Simulation summary

WC predicts that half-Heusler MgCuSb has an electronic density of states near the Fermi level (within about 0.2 eV) of 0.141 states/eV per atom.
revPBE gives Sr2AuCrO4 (P4/mmm) (remark: not the ground state; doubtful) an electronic density of states near the Fermi level (within about 0.2 eV) of 0.143 states/eV per atom and a spin polarization near E_F of 63.92 %.
RPBE gives intermetallic WIr (P4/mmm) an electronic density of states near the Fermi level (within about 0.2 eV) of 0.438 states/eV per atom and an average band velocity magnitude at E_F of 7.786 10⁵ m/s.
DFT-r2SCAN gives dhcp Al (P63/mmc) an electronic density of states near the Fermi level (within about 0.2 eV) of 0.363 states/eV per atom and an average band velocity magnitude at E_F of 13.79 10⁵ m/s.
DFT-r2SCAN predicts that famatinite-type Cu3AsSe4 (under 6 GPa pressure) has an electronic density of states near the Fermi level (within about 0.2 eV) of 0.188 states/eV per atom.
revTPSS gives AgInB4C4 (P2/m) an electronic density of states near the Fermi level (within about 0.2 eV) of 0.129 states/eV per atom.
DFT-r2SCAN gives Ta2AsP (Imm2) (uniaxial [010] strain of +1.5%) (remark: doubtful: the average over energy may be far from the value at the Fermi level itself, and can even change the other way) an electronic density of states near the Fermi level (within about 0.2 eV) of 0.125 states/eV per atom.
rev-vdW-DF2 gives InScPI (P4mm) (remark: doubtful) an electronic density of states near the Fermi level (within about 0.2 eV) of 0.099 states/eV per atom.
DFT-r2SCAN predicts that tantalum phosphide (TaP) (P-6m2) (ε_biax = +2.4% in the (0001) plane) has an electronic density of states near the Fermi level (within about 0.2 eV) of 0.158 states/eV per atom, an average band velocity magnitude at E_F of 4.270 10⁵ m/s, a total energy per atom referenced to zero strain of 18.07 meV/atom and a direction-averaged in-plane stress σ_ip (positive for tension) of 7.472 GPa.
BLYP gives a 2D sheet of niobium molybdenum sulfide (NbMoS4) an electronic density of states near the Fermi level (within about 0.2 eV) of 0.516 states/eV per atom.
revTPSS gives CuAl2-type Zr2Rh an electronic density of states near the Fermi level (within about 0.2 eV) of 1.377 states/eV per atom.
DFT-r2SCAN gives hexagonal WC (P-6m2) an electronic density of states near the Fermi level (within about 0.2 eV) of 0.147 states/eV per atom.